| formula | symmetry | system | theory | remark | result |
|---|---|---|---|---|---|
| NiSi2 | Fm-3m | cobalt diffusing by the vacancy mechanism, at a Ni lattice site with a paired Ni vacancy, rich limits bounded by the pure elements or by spontaneously forming vacancies, no competing compounds included | r2SCAN | this method missed its lab check; an upper bound; diffusion in real samples may be far faster | Ea for diffusion, equilibrium cv, Ni-rich 5.84 eV; Ea for diffusion, equilibrium cv, Si-rich 5.50 eV |
| rutile (TiO2) | - | substitutional osmium impurity at the titanium site (Os(Ti)), charge +3, spin 1/2, about D2h symmetry, nucleus: O with 3 Ti at 1.85 to 2.00 Å, 4.61 Å from the atom with the most spin, mean of 4 alike | HSE06 | - | ¹⁷O A_iso -1.04 MHz; ¹⁷O anisotropic HFCC A_aniso (A∥ = A_iso + 2A_aniso) -0.55 MHz; ¹⁷O NQCC 1.70 MHz; ηQ 0.88; Voronoi atomic spin population ρ 0.002 electrons; p contribution to the site's PAW-sphere spin magnetisation 0.002 electrons |
| isolated Au adatom on monolayer MoS2 under 3% biaxial tensile strain | - | - | rev-vdW-DF2 | the same calculation in r2SCAN+rVV10 missed its lab check on metal adatoms | Ead, free-atom reference (negative for exothermic adsorption) -0.931 eV |
| amorphous indium zinc oxide with an atomic In:Zn ratio of 5:1 | - | O atom (bonded to 4 In at 2.10 to 2.29 Å), quenched, defect-free, sample ID 4 | HSE06 on r²SCAN geometries | such values missed their lab check; a learned potential made the glass | NQCC C_Q for ¹⁷O 3.59 MHz |
| MoP | P-6m2 | substitutional osmium impurity at the molybdenum site (Os(Mo)) | r2SCAN | not checked against measurements | defect formation energy of dissolved Os, chemical potentials fixed by bulk Os and bulk Mo 1.48 eV |
| amorphous GeSe network | - | reaction Ge-Se + H2 → Ge-H + H-Se of one molecule with one Ge-Se bond, at one 2.4 Å bond picked as typical, with the attacked Ge bonded to 2 Se and 2 Ge, and the leaving Se to 2 Ge at an angle of 96° to the bond, with the molecule beside it, before it reacts | r²SCAN+rVV10 | a learned potential made the glass | internuclear distance r between the attacked germanium and the leaving selenium 2.39 angstrom; distance of the molecule's attacking hydrogen atom from the attacked germanium atom 3.96 angstrom; distance d(H–H) between the molecule's attacking atom and the atom being transferred 0.75 angstrom; d(Se_leaving–H_transferred) 5.70 angstrom |
| monoclinic ZrO2 | - | fluorine–hafnium complex (F(O)–Hf(Zr)), charge 0, spin 1/2, on the O site with 3 Zr at a mean 2.09 Å, about C1 symmetry, nucleus: Zr with 7 O at 2.07 to 2.26 Å, 3.39 Å from the atom with the most spin | PBEsol on HSE06 geometries | - | Voronoi atomic spin population ρ 0.044 electrons |
| gaseous Ni3(hfac)6 | - | from the solid, SG P21/c, 4 formula units in the primitive cell, crystallographic disorder modelled as ordered | r²SCAN on an unrelaxed geometry taken from a crystal | - | E[S = 2] − E[S = 3] 73 kJ mol⁻¹; E[S = 1] − E[S = 3] 153 kJ mol⁻¹; E[S = 4] − E[S = 3] 240 kJ mol⁻¹; E[S = 0] − E[S = 3] 455 kJ mol⁻¹ |
| MoSi2 | I4/mmm | chromium diffusing by the vacancy mechanism, Mo-site substitutional–vacancy pair, vacancy also on the Mo site | RPBE on r²SCAN geometries | not checked against measurements; may not be converged with the cell's size | solute–vacancy binding energy (positive = attractive) 0.03 eV |
| bare Cu(111) | - | C atom (bonded to 2 H, N and C) of intact adsorbed HNEtMe, coverage 1.14 per nm² | r²SCAN on r²SCAN+rVV10 geometries | - | ground-state QTAIM charge of C 0.33 e |
| adsorbate-free Pt(111) surface | - | ordered monolayer of the phosphonic acid C18H39O3P (R-PO(OH)2 → RPO3H* + ½ H2, R = octadecyl), grafting density 4.28 molecules/nm², 2 per simulation cell | rev-vdW-DF2 | - | number of gauche defects in the tails 0 per cell; average number of molecule–surface bonds 2 per molecule; mean O_ads–Pt_surf bond length 2.17 angstrom |
| amorphous gallium zinc oxide with an atomic Ga:Zn ratio of 1:2 | - | hydroxyl's O at interstitial H (charge +1) | LAK with a full core hole on r²SCAN geometries | such values missed their lab check; a learned potential made the glass; most sites include a lasting rearrangement of the glass | O K-edge XAS onset energy averaged over 27 sites (at a cross section of 0.25 Mb, broadened by 1 eV, aligned to the experimental ZnO peak) 533.73 eV; lowest site-resolved O K-edge NEXAFS onset (27 sites, threshold of 0.25 Mb, spectra broadened by 1 eV and calibrated to the experimental peak of ZnO) 533.17 eV; photon energy at which the O K-edge absorption cross-section rises to 0.25 Mb (highest of 27 sites, 1 eV broadening, calibrated on the experimental ZnO peak) 534.32 eV; O K-edge NEXAFS onset scatter (1σ, N = 27 sites) 0.31 eV; O K-edge absorption onset averaged over the 7 sites bonded to 1 Ga and 1 Zn (0.25 Mb threshold, 1 eV broadening, calibrated to the measured ZnO peak) 533.76 eV; O K-edge absorption onset averaged over the 6 sites bonded to 1 Ga and 2 Zn (0.25 Mb threshold, 1 eV broadening, calibrated to the measured ZnO peak) 533.87 eV |